Simulation summary

With SG4, we obtain for neutral V(Sb) (site 1 of 3) in ordered InP0.2As0.2Sb0.6 in Imm2 (30-site supercell) a calculated widest gap near the Fermi level of 0.200 eV and a calculated gap between filled and empty levels of 0.000 eV.
Calculations on Ga7As4Sb3 in Cm with hybrid DFT (HSE06) yield a calculated widest gap near the Fermi level of 0.655 eV and a calculated gap between filled and empty levels of 0.655 eV.